Calculated properties

Within r2SCAN+rVV10, N2O3Ti3 in Cmcm is found to have a K0 of 202 GPa. The (20-21) surface of Ta2MnFe3 in P63/mmc was studied in r²SCAN, where its γ_surf equals 2.80 J/m^2. Within r²SCAN, Fe2NZr4 in Fd-3m is found to have a K0 of 135 GPa. The (001) surface of Ni6SiS2 in I4mm was studied in r²SCAN, where its γ_surf equals 0.48 J/m^2.